DFT results

[r²SCAN] a Si dangling bond (backed by one Ge, one O and one Si) near the interface of HfO2/SiO2 on Si0.75Ge0.25(001) strained to Si, 0.6 Å into the Si0.75Ge0.25 from interface 1, the upper (001) face of Si0.75Ge0.25 against SiO2, total charge -1, reaction: Si-H + H in a bond of the channel → bare Si + H2 (remark: one path at one site in one model; the bonds that change differ from those named; only one step of a longer route, starting from an intermediate; the same calculation in HSE06 missed its lab check): energy of the initial state relative to the neutral dangling bond alone, H2 in the gas and an electron at the conduction edge of Si0.75Ge0.25 = -0.36 eV, energy of the transition state relative to the neutral dangling bond alone, H2 in the gas and an electron at the conduction edge of Si0.75Ge0.25 = 0.76 eV